amorphous Si2N2O surface model with NH2, OH and NH groups at respective areal densities of 1.7, 3.4 and 3.4 nm⁻², reaction O-H* + SiMe3(NMe2) → O-SiMe3* + HNMe2 (SiMe3(NMe2) = (dimethylamino)trimethylsilane), surface cell area 1.18 nm²
functional: ωB97M-V//r²SCAN+rVV10 with a CCSD(T) cluster correction
remark: not checked against measurements; its edge-sharing tetrahedra may be unusually reactive; one patch of a glass that a learned potential made; the slab has a lower form
reaction energy (from the separated reactants to the adsorbed products): -1.36 eV
reaction energy (from the separated reactants to the separated products): -0.99 eV
desorption energy of the gaseous product: 0.38 eV

surface reaction Ru(CH3)(CO)2_ads → Ru(CO)2_ads + CH3_ads over Ru(0001)
functional: harmonic transition-state theory on optB88-vdW//rev-vdW-DF2
remark: the same calculation in rev-vdW-DF2 missed its lab check on barriers; no saddle, as the path falls straight to the products
log10 of the forward rate constant in s⁻¹ (200 °C): 7.6
log10 of the forward rate constant in s⁻¹ (300 °C): 8.6
log10 of the forward rate constant in s⁻¹ (400 °C): 9.2
log10 of the backward rate constant in s⁻¹ (300 °C, per site at unit coverages): 6.6